Computed values

ordered Rb<sub>0.5</sub>K<sub>0.5</sub>Au (space group Fm-3m, no. 225), under 1 GPa pressure by PBEsol → lowest zone-center optical phonon frequency (negative if imaginary) 36.49 cm^-1
AuCuGa<sub>2</sub>O<sub>4</sub> (space group P-6m2, no. 187) by MACE-MPA-0 (machine-learned potential) → lowest zone-center optical phonon frequency (negative if imaginary) 46.25 cm^-1
SrCuSb (space group F-43m) by PBE → lowest zone-center optical phonon frequency (negative if imaginary) 107.5 cm^-1
Ta<sub>3</sub>Cr<sub>3</sub>C<sub>4</sub> (space group P3m1, no. 156) by MACE-MPA-0 (machine-learned potential) → lowest zone-center optical phonon frequency (negative if imaginary) 28.30 cm^-1